Relaxed structures from a DFT study of In on Al's site in GaAlSb2 (P-4m2)

They can include metastable forms and reference structures, such as a clean host or a free molecule. Learned potentials proposed many of the starting structures, and made any amorphous part.

A periodic cell (Al11Ga12InSb24), relaxed in r2SCAN+rVV10:
48
Lattice="-4.3383 -8.6766 -6.1288 4.3383 -8.6766 6.1288 -8.6766 4.3383 6.1288" pbc="T T T"
Al -6.529 -6.514 -3.076
Sb -2.186 -13.019 -1.544
Sb -6.505 -8.67 -1.523
Sb -6.493 -4.348 -1.544
Sb -2.168 -8.764 -1.443
Sb -2.161 -4.257 -1.446
Ga -0.019 -13.004 -0.028
Ga -8.677 -8.668 -0.001
Ga -4.357 -8.688 0.033
Ga 0.018 -8.687 0.026
Ga -8.658 -4.355 -0.021
Ga -4.354 -4.321 0.024
Ga 0.02 -4.317 0.034
Sb -0.093 -15.192 1.438
Sb -8.572 -2.166 1.447
Sb -4.353 -10.862 1.539
Sb -0.004 -10.864 1.528
Sb -8.668 -6.505 1.526
Sb -4.337 -6.502 1.526
Sb 0.008 -6.505 1.521
Sb -4.326 -2.155 1.539
Sb 0.009 -2.145 1.537
Al -6.518 -10.854 3.077
Al -2.175 -10.845 3.066
Al 2.159 -10.844 3.066
Al -10.839 -6.515 3.069
Al -6.503 -6.509 3.072
Al -2.16 -6.495 3.057
In -10.844 -2.174 3.057
Al -6.484 -2.16 3.082
Al -2.158 -2.163 3.076
Sb -6.511 -13.021 4.608
Sb -6.508 -8.68 4.603
Sb -2.155 -8.665 4.581
Sb 2.146 -8.677 4.58
Sb -6.509 -4.339 4.604
Sb -2.173 -4.336 4.603
Sb -6.513 0.012 4.607
Ga -4.32 -8.657 6.103
Ga -0.004 -8.674 6.132
Ga 4.314 -8.693 6.094
Ga -4.34 -4.339 6.133
Ga -0.006 -4.336 6.127
Sb -0.023 -6.504 7.647
Sb -4.335 -2.165 7.645
Sb -4.349 -6.511 7.651
Al -2.184 -6.504 9.194
Al -6.503 -2.169 9.188

A periodic cell (Al23Ga24InSb48), relaxed in r2SCAN+rVV10:
96
Lattice="8.6766 0 -12.2576 4.3383 13.0149 -6.1288 8.6766 4.3383 12.2576" pbc="T T T"
Al 10.854 10.843 -15.322
Sb 10.846 8.674 -13.781
Sb 10.847 13.014 -13.785
Sb 15.183 12.922 -13.71
Ga 13.014 8.671 -12.255
Ga 8.679 13.013 -12.26
Ga 12.999 13 -12.235
Sb 8.575 2.171 -10.817
Sb 8.678 6.507 -10.736
Sb 13.01 6.504 -10.731
Sb 8.677 10.843 -10.736
Sb 13.013 10.83 -10.721
Sb 17.346 15.18 -10.739
In 10.842 2.171 -9.199
Al 6.51 6.509 -9.193
Al 10.842 6.534 -9.19
Al 6.507 10.846 -9.195
Al 10.845 10.847 -9.193
Al 15.186 10.843 -9.185
Sb 6.508 4.337 -7.655
Sb 6.51 8.678 -7.652
Sb 6.507 13.015 -7.654
Sb 10.86 13.016 -7.666
Sb 15.191 13.016 -7.651
Sb 10.845 4.431 -7.579
Sb 10.848 8.693 -7.646
Sb 15.187 8.674 -7.647
Ga 8.693 13.002 -6.151
Ga 4.343 4.335 -6.128
Ga 8.659 4.354 -6.105
Ga 13.03 4.354 -6.104
Ga 4.34 8.675 -6.13
Ga 8.678 8.679 -6.127
Ga 13.018 8.679 -6.125
Ga 13.021 13.018 -6.133
Ga 17.36 13.014 -6.128
Sb 4.341 2.167 -4.608
Sb 8.682 2.169 -4.607
Sb 4.34 6.506 -4.607
Sb 8.672 6.523 -4.591
Sb 13.021 6.521 -4.588
Sb 4.344 10.843 -4.608
Sb 8.677 10.848 -4.605
Sb 17.351 10.847 -4.606
Sb 13.008 10.852 -4.611
Sb 13.036 15.183 -4.605
Sb 17.363 15.182 -4.605
Al 2.172 2.168 -3.068
Al 6.511 2.17 -3.071
Al 10.847 2.171 -3.06
Al 6.506 6.508 -3.061
Al 10.846 6.514 -3.057
Al 15.19 6.517 -3.059
Al 6.509 10.821 -3.064
Al 10.845 10.849 -3.063
Al 15.175 10.858 -3.077
Al 10.878 15.186 -3.057
Al 15.199 15.187 -3.063
Sb 2.171 4.338 -1.529
Sb 6.523 4.338 -1.535
Sb 10.847 4.341 -1.522
Sb 15.167 4.332 -1.544
Sb 6.507 8.664 -1.516
Sb 10.842 8.682 -1.519
Sb 15.168 8.694 -1.538
Sb 10.848 13.015 -1.519
Sb 15.184 13.017 -1.526
Ga 8.682 4.337 0.003
Ga 13.015 4.335 0.001
Ga 4.354 4.353 -0.022
Ga 8.677 8.675 0.008
Ga 13.011 8.678 0.003
Ga 17.338 8.699 -0.03
Ga 8.691 12.998 0.022
Ga 13.018 13.012 0.001
Ga 17.353 13.013 -0.002
Sb 4.44 2.17 1.454
Sb 8.667 6.504 1.527
Sb 12.989 6.506 1.521
Sb 8.685 10.834 1.544
Sb 13.017 10.845 1.527
Sb 13.013 15.178 1.524
Al 6.502 6.508 3.068
Al 10.83 6.506 3.068
Al 15.153 6.506 3.06
Al 10.854 10.836 3.076
Al 10.838 15.176 3.055
Sb 6.509 4.342 4.61
Sb 10.845 4.339 4.607
Sb 10.848 8.67 4.613
Sb 10.848 13.013 4.603
Ga 8.678 4.333 6.133
Ga 8.679 8.674 6.135
Ga 12.995 17.334 6.101
Sb 8.677 6.504 7.653
Al 10.845 10.846 9.19

A periodic cell (Al11Ga12InSb24), relaxed in HSE06:
48
Lattice="-4.3383 -8.6766 -6.1288 4.3383 -8.6766 6.1288 -8.6766 4.3383 6.1288" pbc="T T T"
Al -6.527 -6.513 -3.075
Sb -2.189 -13.02 -1.551
Sb -6.491 -4.347 -1.55
Sb -6.508 -8.671 -1.53
Sb -2.164 -4.259 -1.453
Sb -2.166 -8.762 -1.449
Ga -0.021 -13.001 -0.03
Ga -8.678 -8.671 0.003
Ga -4.358 -8.686 0.031
Ga 0.017 -8.689 0.03
Ga -8.66 -4.352 -0.023
Ga -4.354 -4.323 0.028
Ga 0.018 -4.315 0.032
Sb -0.094 -15.189 1.441
Sb -4.353 -10.859 1.543
Sb -0.001 -10.866 1.537
Sb -8.669 -6.502 1.53
Sb -4.335 -6.504 1.535
Sb 0.008 -6.502 1.525
Sb -8.569 -2.168 1.455
Sb -4.326 -2.152 1.543
Sb 0.012 -2.148 1.545
Al -6.515 -10.853 3.078
Al -2.175 -10.846 3.063
Al 2.161 -10.844 3.067
Al -10.836 -6.515 3.07
Al -6.503 -6.509 3.069
Al -2.158 -6.495 3.058
In -10.844 -2.175 3.054
Al -6.481 -2.16 3.083
Al -2.158 -2.164 3.074
Sb -6.514 -13.023 4.601
Sb -6.507 -8.678 4.597
Sb -2.159 -8.666 4.574
Sb 2.147 -8.676 4.574
Sb -6.512 -4.341 4.597
Sb -2.172 -4.335 4.597
Sb -6.512 0.013 4.601
Ga -4.321 -8.659 6.107
Ga -0.006 -8.672 6.13
Ga 4.313 -8.695 6.098
Ga -4.342 -4.337 6.131
Ga -0.006 -4.338 6.131
Sb -4.35 -6.508 7.655
Sb -0.021 -6.507 7.656
Sb -4.332 -2.167 7.654
Al -2.184 -6.505 9.191
Al -6.504 -2.169 9.186

A periodic cell (Al11Ga12InSb24), relaxed in DD-RSH-CAM:
48
Lattice="-4.3383 -8.6766 -6.1288 4.3383 -8.6766 6.1288 -8.6766 4.3383 6.1288" pbc="T T T"
Al -6.533 -6.515 -3.076
Sb -2.188 -13.021 -1.554
Sb -6.492 -4.349 -1.556
Sb -6.506 -8.671 -1.532
Sb -2.164 -4.242 -1.452
Sb -2.169 -8.774 -1.449
Ga -0.022 -13.002 -0.03
Ga -8.677 -8.67 0.003
Ga -4.359 -8.69 0.034
Ga 0.019 -8.69 0.031
Ga -8.658 -4.356 -0.024
Ga -4.356 -4.321 0.029
Ga 0.02 -4.316 0.033
Sb -0.101 -15.191 1.443
Sb 0 -10.866 1.539
Sb -8.67 -6.504 1.536
Sb -4.336 -6.504 1.537
Sb 0.01 -6.503 1.528
Sb -8.565 -2.167 1.451
Sb 0.012 -2.148 1.548
Sb -4.35 -10.861 1.55
Sb -4.321 -2.153 1.55
Al -6.518 -10.852 3.074
Al -2.171 -10.846 3.066
Al 2.162 -10.836 3.066
Al -10.838 -6.519 3.069
Al -6.503 -6.505 3.07
Al -2.157 -6.494 3.056
In -10.844 -2.171 3.059
Al -6.481 -2.16 3.079
Al -2.154 -2.163 3.077
Sb -6.511 -13.02 4.594
Sb -6.511 -8.677 4.589
Sb -2.158 -8.664 4.57
Sb 2.15 -8.674 4.572
Sb -6.509 -4.336 4.595
Sb -2.174 -4.336 4.593
Sb -6.511 0.008 4.598
Ga -4.323 -8.656 6.102
Ga -0.005 -8.674 6.13
Ga 4.315 -8.698 6.097
Ga -4.342 -4.339 6.133
Ga -0.007 -4.338 6.13
Sb -4.348 -6.51 7.66
Sb -0.025 -6.507 7.657
Sb -4.339 -2.167 7.656
Al -2.184 -6.506 9.194
Al -6.505 -2.169 9.189
